First-principles data

compound & case & theory & remark & anisotropic component (A∥ − A$_{iso}$)/2 of the ⁹¹Zr hyperfine tensor [MHz] \\
\hline
m-zirconia & $\mathrm{Ge_{Zr}}$–$\mathrm{Sr_{Zr}}$, charge -1, spin 1/2, about C1 symmetry, nucleus: Zr with 7 O at 2.07 to 2.21 Å, 2.16 Å from the atom with the most spin & r2SCAN on HSE06 geometries & this charge is never the stable one; the isotropic part lacks core polarization; in a test radical the isotropic part was over 25% off the all-electron value & 0.32 \\